Simulation summary

## CCCHCHCHCO on Cu(111)
rev-vdW-DF2 results
shortest bond from adsorbate C to surface Cu: 1.99 Å
longest C-C bond length within the adsorbate: 1.43 Å
C-O bond length within the adsorbate: 1.16 Å